First-principles data

1. monoclinic ZrO2 in P21/c, As on O's site, on the O site with 3 Zr neighbours at a mean 2.09 Å, net spin 0 μB at charge +1 and 1 μB at charge 0, in a metastable form at charge +1: HISS (remark: it has rearranged away from the named sites; a lower electronic state was found; one charge is never the lowest (negative U); such values missed their lab check) E(q = +1, Req of q = 0) − E(q = +1, Req of q = +1) 1.93 eV, Huang–Rhys factor in charge state +1, starting from the geometry of charge state 0 48, energy of the effective phonon mode at charge +1, 1D configuration coordinate for the +1/0 transition 37 meV, E(q = 0, Req of q = +1) − E(q = 0, Req of q = 0) 1.62 eV, Huang–Rhys factor in charge state 0, starting from the geometry of charge state +1 63, energy of the effective phonon mode at charge 0, 1D configuration coordinate for the +1/0 transition 23 meV